DFT results

K3AuSn4 intermetallic [No. 59] by hybrid DFT (HSE06) -> computed bandgap energy 0.79 eV
Ca4SiN4 [P21/c] by DD-r2SCANH -> computed bandgap energy 3.01 eV
LaNb3O9 [Cmcm] by hybrid DFT (HSE06) -> computed bandgap energy 3.97 eV [experiment: LaNb3O9 (perovskite): band gap = 3.22 eV]
ZrGeTe3 [No. 62] by hybrid DFT (HSE06) -> computed bandgap energy 0.45 eV
Pb5ZrTi4O15 [Cmm2] by hybrid DFT (HSE06) -> computed bandgap energy 3.15 eV
strontium gallium nitride Sr3Ga3N5 [No. 2] by DD-r2SCANH with spin-orbit coupling -> computed bandgap energy 3.02 eV
Cu4GeS4 [No. 14] by hybrid DFT (HSE06) -> computed bandgap energy 1.74 eV
copper aluminum bismuth phosphide CuAl31Bi16P16 [No. 5] by r2SCAN+rVV10 -> computed bandgap energy 0.18 eV